Computed values

clean (-111)-oriented monoclinic HfO2 surface, surface Hf atom (bonded to 6 O, and to N of the adsorbate; 0.8 Å below the adsorbate-free surface's top heavy atom) beside intact adsorbed SiH3(NiPr2), areal coverage of 0.76 per square nanometer
functional: r2SCAN on r2SCAN+rVV10 geometries
remark: at best metastable, as a reacted form is lower
Bader effective charge of hafnium in the ground state: 2.64 e
Bader charge of Hf with the core hole (hole charge included): 2.74 e

orthorhombic Hf0.5Zr0.5O2 capacitor with TiN(111) electrodes, Hf atom (bonded to 6 O at 2.11 to 2.70 Å and 1 Hf at 3.16 Å; 2.0 Å from the defect's centre; 5.1 Å into the orthorhombic Hf0.5Zr0.5O2 from the electrode's outer plane that the polarization points towards) at an O vacancy (4.4 Å into the orthorhombic Hf0.5Zr0.5O2 from the electrode's outer plane that the polarization points towards) in a stack
functional: r²SCAN
remark: one small model of the interface; the stack's own moments are left out
Bader atomic charge QB(Hf) in the electronic ground state: 1.67 e

Ta4N5 [I4/m], added Hf atom, having taken the site of one Ta, which it pushed off
functional: r²SCAN
net Bader charge of hafnium: 2.27 e
magnetic moment on the Hf atom: 0 Bohr magnetons
defect relaxation volume: 10.1 Å3
nearest Hf–N separation: 2.15 Å

HfZrO4 [Pc], N on O's site next to Ti on Hf's site, polar orthorhombic phase, Hf and Zr in alternate (001) planes, charge -1, on the O site with 2 Hf at 2.12 to 2.24 Å and 2 Zr at 2.15 to 2.26 Å, atom: Hf with 6 O at 2.08 to 2.27 Å and 1 N at 2.23 Å, 2.2 Å from the defect
functional: r²SCAN
ground-state partial charge on hafnium from Bader analysis: 2.62 e
change in Hf Bader charge relative to the perfect crystal: -0.04 e